Calculated properties

Q: What does rev-vdW-DF2//r²SCAN+rVV10 give for a neutral Mg atom on Al's site in clean AlN(11-20) (1.07 nm² cell) (remark: r2SCAN+rVV10 missed its lab check)?
A: The ΔE_seg from layer 5 to the surface layer (negative = favourable) is -1.04 eV, the segregation energy from the fifth atomic layer to the second atomic layer (negative if favourable) is -0.08 eV and the segregation energy from the fifth atomic layer to the fourth atomic layer (negative if favourable) is 0.00 eV.